Simulation summary

PBEsol run on GaB2P3 (P3m1) finished: K0 = 124 GPa
r²SCAN+D3(BJ)-ATM run on AgAl3Sc2Se8 (Imm2) finished: mean atomic volume = 23.0 Å^3/atom
r2SCAN run on CrCuTe4 (P2/m), +3% biaxial strain in the (100) plane, other dimensions held finished: magnetic moment = 0.50 μB per atom
PET-MAD-S 1.6 (machine-learned potential) run on Cu2AgI4 (P-42m), +2.4% biaxial strain in the (001) plane finished: mean atomic volume = 32.9 Å^3/atom